Simulation summary

At the HSE06 ΔSCF on r2SCAN geometries level, an In atom (neighbours O at 2.02, 2.07, 2.22 and 2.22 Å; H at 1.74 Å; nearest metal Ga at 3.00 Å; 1.74 Å from the defect) at an O vacancy holding one H (charge -1; as H on metal; the missing O was bonded to 3 In; nearest metals In at 1.7 Å, In at 1.8 Å, In at 2.2 Å, Zn at 3.1 Å and In at 3.2 Å) in amorphous InGaZnO4 (remark: not checked against measurements; a learned potential made the glass; it may ionize in a larger cell; metals trap two of the electrons, and in HSE06 such forms are almost never as stable as charge +1; without the cell's charged background, about 0.2 eV higher per unit of positive charge) shows an In 3d XPS binding energy shift vs. the mean over In atoms in the defect-free film of -0.67 eV.
According to LAK ΔSCF on r2SCAN geometries, the nearest metal to an H on metal at an O vacancy holding two H (charge +2) in a-InGaZnO (In:Ga:Zn = 3:1:1) (remark: not checked against measurements; a learned potential made the glass; without the cell's charged background, about 0.2 eV higher per unit of positive charge) has an average In 3d binding energy shift for 4 sites occupied by In, with respect to the In average in the defect-free film of 0.18 eV, a lowest In 3d binding energy shift among 4 In sites with respect to the In average in the defect-free film of -0.04 eV and an In 3d core-level binding energy shift relative to the In average in the defect-free film (maximum over 4 sites where the atom is In) of 0.53 eV.
At the HSE06 ΔSCF on r2SCAN geometries level, an In atom (neighbours O at 2.15, 2.18, 2.20 and 2.33 Å; H at 1.74 Å; nearest metal Zn at 3.33 Å; 1.74 Å from the defect) at interstitial H (charge -1; as H on metal; nearest metals In at 1.7 Å, Zn at 2.2 Å, Ga at 3.0 Å, In at 3.1 Å and In at 3.5 Å) in a-InGaZnO (In:Ga:Zn = 10:1:1) (remark: not checked against measurements; a learned potential made the glass; usually not the lowest form at this charge; includes a lasting rearrangement of the glass; without the cell's charged background, about 0.2 eV higher per unit of positive charge) shows an In 3d XPS binding energy shift vs. the mean over In atoms in the defect-free film of 0.32 eV.
At the PBEsol ΔSCF on r2SCAN geometries level, a missing phosphorus atom adjacent to carbon substituting for phosphorus in InP (charge +2, atom: In with 1 C at 2.17 Å, 2 P at 2.55 Å and 1 In at 3.38 Å, 2.2 Å from the defect) (remark: such values missed their lab check, which had only other elements; one k-point can split like atoms by about 0.3 eV) shows an In 3d core-level binding energy shift from the defect-free crystal of 0.68 eV.
According to r2SCAN ΔSCF, palladium substituting for gallium in CuAu-I ordered In$_{0.5}$Ga$_{0.5}$As (No. 115) (In and Ga in alternate (001) planes (the real alloy is mostly random), charge +1, atom: In with 4 As at 2.63 to 2.67 Å, 4.0 Å from the defect) (remark: such values missed their lab check, which had only other elements; one k-point can split like atoms by about 0.3 eV; less sure, as charge may have moved towards the hole) has an In 3d core-level binding energy shift from the defect-free crystal of 0.11 eV and a core-hole screening component of the indium 3d XPS chemical shift vs. the defect-free crystal of -0.07 eV.
At the HSE06 ΔSCF on r2SCAN geometries level, the metal atom (of those within 4 Å) whose 1s level changes most at an O vacancy (charge +2) in amorphous ternary oxide containing indium and zinc in a mole ratio of 2 to 1 (remark: not checked against measurements; a learned potential made the glass; without the cell's charged background, about 0.2 eV higher per unit of positive charge; some sites aren't minima in HSE06; some sites include a lasting rearrangement of the glass) shows an average In 3d binding energy shift for 24 sites occupied by In, with respect to the In average in the defect-free film of 0.28 eV, a lowest In 3d binding energy shift among 24 In sites with respect to the In average in the defect-free film of -0.11 eV, an In 3d core-level binding energy shift relative to the In average in the defect-free film (maximum over 24 sites where the atom is In) of 0.75 eV, a mean In 3d binding energy of the 5 sites bound to 4 O minus that of all In atoms in the defect-free film of 0.46 eV, a mean In 3d binding energy of the 16 sites bound to 5 O minus that of all In atoms in the defect-free film of 0.24 eV and a mean In 3d binding energy of the 3 sites bound to 6 O minus that of all In atoms in the defect-free film of 0.18 eV.
At the HSE06 ΔSCF on r2SCAN geometries level, hydrogen at an interstitial site adjacent to indium at a substitutional site in Ge (at the measured lattice, charge 0, atom: In with 1 H at 1.88 Å and 3 Ge at 2.52 to 2.55 Å, part of the defect) (remark: such values missed their lab check, which had only other elements; one k-point can split like atoms by about 0.3 eV) shows an In 3d core-level shift with respect to In_Ge in the -1 charge state of 0.76 eV.
According to LAK ΔSCF on r2SCAN geometries, an In atom (neighbours O at 2.14, 2.16, 2.19, 2.24, 2.29 and 2.56 Å; nearest metal Ga at 2.91 Å) in a-InGaZnO (In:Ga:Zn = 2:3:1) (pristine structure from quench run 5) (remark: not checked against measurements; a learned potential made the glass) has an In 3d XPS binding energy shift vs. the mean over In atoms in the defect-free film of 0.11 eV.
At the PBEsol ΔSCF on HSE06 geometries level, an In atom (bonded to 6 O at 2.03 to 2.36 Å; bonded to the added O; 0.9 Å into the amorphous In3GaZn2O8 from the interface) at interstitial O (charge -2; 0.7 Å into the amorphous HfO2 from the interface) in a stack of a-HfO$_2$/a-In$_3$GaZn$_2$O$_8$ stack (remark: atoms' shifts narrowly missed their lab check; one small model of the interface; includes a wider rearrangement of the stack) shows an In 3d BE shift (reference: mean peak position inside the amorphous In$_3$GaZn$_2$O$_8$, defect absent) of -0.75 eV, an initial-state contribution to the In 3d core-level shift relative to the mean line position inside defect-free amorphous In$_3$GaZn$_2$O$_8$ of -0.78 eV and a core-hole screening part of the indium 3d XPS peak shift from the mean position inside the defect-free amorphous In$_3$GaZn$_2$O$_8$ layer of 0.03 eV.
At the r2SCAN ΔSCF level, an In atom (neighbours O at 2.12, 2.12, 2.14, 2.14 and 2.18 Å; nearest metal Ga at 3.27 Å; 2.84 Å from the defect) at interstitial H (charge +1; as a hydroxyl; nearest metals In at 2.4 Å, In at 2.6 Å, Ga at 2.8 Å, In at 2.8 Å and In at 3.0 Å) in amorphous ternary oxide containing indium and gallium in a mole ratio of 3 to 1 (remark: not checked against measurements; a learned potential made the glass; includes a lasting rearrangement of the glass; without the cell's charged background, about 0.2 eV higher per unit of positive charge) shows an In 3d XPS binding energy shift vs. the mean over In atoms in the defect-free film of 0.01 eV.
According to LAK ΔSCF on r2SCAN geometries, an In atom (neighbours O at 2.05, 2.06, 2.07 and 2.11 Å; nearest metal In at 3.32 Å; 2.23 Å from the defect) at an O vacancy (charge +2; the missing O was bonded to 3 In; nearest metals In at 2.1 Å, In at 2.2 Å, In at 2.5 Å, In at 3.4 Å and In at 3.8 Å) in amorphous In2O3 (remark: not checked against measurements; a learned potential made the glass; without the cell's charged background, about 0.2 eV higher per unit of positive charge) has an In 3d XPS binding energy shift vs. the mean over In atoms in the defect-free film of 0.66 eV.
According to HSE06 ΔSCF on r2SCAN geometries, an In atom (with a share of the trapped electrons; neighbours O at 2.13, 2.17 and 2.17 Å; nearest metal In at 2.90 Å; 3.88 Å from the defect) at interstitial H (charge -1; as a hydroxyl; nearest metals Zn at 2.6 Å, Zn at 2.7 Å, Ga at 2.7 Å, In at 2.8 Å and Ga at 2.9 Å) in a-InGaZnO (In:Ga:Zn = 1:3:2) (remark: not checked against measurements; a learned potential made the glass; metals trap two of the electrons, and in HSE06 such forms are almost never as stable as charge +1; without the cell's charged background, about 0.2 eV higher per unit of positive charge) has an In 3d XPS binding energy shift vs. the mean over In atoms in the defect-free film of -0.28 eV.
At the HSE06 ΔSCF on r2SCAN geometries level, an In atom (with a share of the trapped electrons; neighbours O at 2.12, 2.14, 2.16, 2.18 and 2.20 Å; nearest metal Ga at 3.04 Å; 2.37 Å from the defect) at an O vacancy (charge 0; the missing O was bonded to 3 In and 1 Ga; nearest metals In at 1.7 Å, In at 2.0 Å, In at 2.4 Å, Ga at 2.4 Å and Ga at 3.4 Å) in amorphous In-Ga oxide (In:Ga = 1:1) (remark: not checked against measurements; a learned potential made the glass) shows an In 3d XPS binding energy shift vs. the mean over In atoms in the defect-free film of -0.34 eV.
According to LAK ΔSCF on r2SCAN geometries, an In atom (with a share of the trapped electrons; neighbours O at 2.13, 2.16, 2.19, 2.35 and 2.37 Å; nearest metal In at 3.14 Å; 1.92 Å from the defect) at an O vacancy (charge 0; the missing O was bonded to 4 In; nearest metals In at 1.7 Å, In at 1.9 Å, In at 2.3 Å, In at 2.4 Å and Ga at 3.5 Å) in amorphous ternary oxide containing indium and gallium in a mole ratio of 2 to 1 (remark: not checked against measurements; a learned potential made the glass; it may ionize in a larger cell) has an In 3d XPS binding energy shift vs. the mean over In atoms in the defect-free film of -0.47 eV.
According to r2SCAN ΔSCF, an In atom (with a share of the trapped electrons; neighbours O at 2.06, 2.21, 2.22 and 2.24 Å; nearest metal In at 3.01 Å; 1.94 Å from the defect) at an O vacancy (charge 0; the missing O was bonded to 3 In; nearest metals In at 1.8 Å, In at 1.9 Å, In at 2.4 Å, Zn at 3.0 Å and In at 3.8 Å) in amorphous ternary oxide containing indium and zinc in a mole ratio of 5 to 1 (remark: not checked against measurements; a learned potential made the glass) has an In 3d XPS binding energy shift vs. the mean over In atoms in the defect-free film of -0.17 eV.
At the HSE06 ΔSCF on r2SCAN geometries level, an In atom (neighbours O at 2.09, 2.12, 2.17 and 2.19 Å; H at 1.80 Å; nearest metal In at 3.29 Å; 1.8 Å from the defect) at an O vacancy holding one H (charge -1; as H on metal; the missing O was bonded to 3 In and 1 Zn; nearest metals In at 2.0 Å, Zn at 2.4 Å, In at 2.4 Å, In at 2.5 Å and Zn at 2.9 Å) in amorphous In-Ga-Zn oxide (In:Ga:Zn = 2:1:3) (remark: not checked against measurements; a learned potential made the glass; metals trap two of the electrons, and in HSE06 such forms are almost never as stable as charge +1; includes a lasting rearrangement of the glass; without the cell's charged background, about 0.2 eV higher per unit of positive charge) shows an In 3d XPS binding energy shift vs. the mean over In atoms in the defect-free film of 0.40 eV.
At the HSE06 ΔSCF on r2SCAN geometries level, an In atom (neighbours O at 2.11, 2.14, 2.25, 2.30 and 2.47 Å; H at 1.84 Å; nearest metal In at 3.15 Å; 1.84 Å from the defect) at an O vacancy with one H 2.1 Å away (charge -1; as H on metal; the missing O was bonded to 3 In and 1 Zn; the metals nearest to the vacant site are Zn at 1.7 Å, In at 1.7 Å, In at 2.1 Å, In at 2.6 Å and Zn at 3.6 Å) in a-InGaZnO (In:Ga:Zn = 2:1:2) (remark: not checked against measurements; a learned potential made the glass; it may ionize in a larger cell; metals trap two of the electrons, and in HSE06 such forms are almost never as stable as charge +1; without the cell's charged background, about 0.2 eV higher per unit of positive charge) shows an In 3d XPS binding energy shift vs. the mean over In atoms in the defect-free film of -0.31 eV.
According to HSE06 ΔSCF, an In atom (bonded to 3 O at 2.08 to 2.15 Å and 1 N at 2.17 Å; bonded to the added N; 6.0 Å into the amorphous InGa3Zn2O8 from the other interface) at N on O's site with added H (charge 0; 4.9 Å into the amorphous InGa3Zn2O8 from the interface) in a stack of a-HfO$_2$/a-InGa$_3$Zn$_2$O$_8$ stack (remark: atoms' shifts narrowly missed their lab check; one small model of the interface; includes a wider rearrangement of the stack) has an In 3d core-level shift (CLS) referenced to the same atom in the defect-free cell of -0.18 eV.
At the HSE06 ΔSCF on r2SCAN geometries level, an In atom (neighbours O at 2.14, 2.14, 2.15, 2.19 and 2.22 Å; H at 2.06 Å; nearest metal In at 3.19 Å; 2.06 Å from the defect) at an O vacancy holding one H (charge +1; as H on metal; the missing O was bonded to 3 In; nearest metals In at 2.1 Å, In at 2.2 Å, In at 2.2 Å, In at 3.0 Å and In at 3.5 Å) in a-InGaZnO (In:Ga:Zn = 4:1:1) (remark: not checked against measurements; a learned potential made the glass; without the cell's charged background, about 0.2 eV higher per unit of positive charge) shows an In 3d XPS binding energy shift vs. the mean over In atoms in the defect-free film of 0.31 eV.
According to HSE06 ΔSCF, an In atom (bonded to 4 O at 1.99 to 2.23 Å; 2.6 Å from the defect's centre; 7.2 Å into the amorphous In3GaZn2O8 from the other interface) at an O vacancy (charge +2; 5.2 Å into the amorphous In3GaZn2O8 from the interface) in a stack of a-Al$_2$O$_3$/a-In$_3$GaZn$_2$O$_8$ stack (remark: atoms' shifts narrowly missed their lab check; one small model of the interface; includes a wider rearrangement of the stack) has an In 3d BE shift (reference: mean peak position inside the amorphous In$_3$GaZn$_2$O$_8$, defect absent) of 0.98 eV.